Calculated properties

| Formula | Symmetry | Functional | r2SCAN electron-phonon coupling constant λ at a doping of 0.1 holes per atom | r2SCAN ωln for hole doping of 0.1 per atom [meV] | r2SCAN superconducting transition temperature from anisotropic theory with 0.1 holes per atom [K] | r2SCAN superconducting transition temperature at a doping of 0.1 holes per atom [K] |
|---|---|---|---|---|---|---|
| monoclinic AgGaTe₃Zn | No. 8 | r2SCAN | 0.19 | 7.2 | 0.0 | 0.0 |